Computed values

Within GGA-PBEsol, HgPbTe<sub>2</sub> in P4/mmm, #123 is found to have an elastic Debye temperature of 151.6 K.

Within r²SCAN, KMgCO3F in P-6m2 (remark: doubtful) is found to have a hole mass (harmonic mean over directions) of 1.651 m_e.